{"compound": "the gas-phase ion-pair formation e⁻ + Rh(CO)(NH3) → Rh(CO)⁻ + NH3⁺ + e⁻", "method": "PBE0-D3(BJ)//ωB97X-D3(BJ)", "remark": "not checked against measurements", "minimum energy thermochemically required for the reaction at 0 K [eV]": 10.18}
{"compound": "gas-phase dissociative ionization e⁻ + Zr(OEt) → Zr + OEt⁺ (rearranged) + 2 e⁻", "method": "CCSD(T)//ωB97X-D3(BJ)", "remark": "not checked against measurements; an atom's spin-orbit lowering may be too small", "minimum energy thermochemically required for the reaction at 0 K [eV]": 11.27}
{"compound": "gas-phase dissociative ionization e⁻ + HfCp(NH2) → Hf(NH2) + Cp⁺ + 2 e⁻", "method": "r2SCAN-D4//ωB97X-D3(BJ)", "remark": "not checked against measurements", "minimum energy thermochemically required for the reaction at 0 K [eV]": 12.52}
{"compound": "the gas-phase dissociative electron attachment e⁻ + W(NO) → W + NO⁻", "method": "r2SCAN-D4//ωB97X-D3(BJ)", "remark": "not checked against measurements; a ground state's spin is unsure", "minimum energy thermochemically required for the reaction at 0 K [eV]": 3.06}
{"compound": "gas-phase dissociative electron attachment e⁻ + RuCpCl(CO)2 → RuCp(CO)2⁻ + Cl", "method": "B2GP-PLYP-D3(BJ)//ωB97X-D3(BJ)", "remark": "not checked against measurements", "minimum energy thermochemically required for the reaction at 0 K [eV]": 1.18}
{"compound": "the gas-phase dissociative ionization e⁻ + Ru(CO)(PMe3) → Ru(PMe3) + CO⁺ + 2 e⁻", "method": "PBE0-D3(BJ)//ωB97X-D3(BJ)", "remark": "not checked against measurements; a ground state's spin is unsure", "minimum energy thermochemically required for the reaction at 0 K [eV]": 16.41}
{"compound": "gas-phase dissociative ionization e⁻ + Ti(C5Me5) → Ti + C5Me5⁺ + 2 e⁻", "method": "PBE0-D3(BJ)//ωB97X-D3(BJ)", "remark": "not checked against measurements; a ground state's spin is unsure", "minimum energy thermochemically required for the reaction at 0 K [eV]": 10.26}
{"compound": "gas-phase dissociative electron attachment e⁻ + c-C4H2F4 → C4H2F3 (SMILES F[C]1C=CC1(F)F) + F⁻", "system": "parent molecule: 3,3,4,4-tetrafluorocyclobutene", "method": "PBE0-D3(BJ)//ωB97X-D3(BJ)", "remark": "not checked against measurements", "minimum energy thermochemically required for the reaction at 0 K [eV]": 1.48}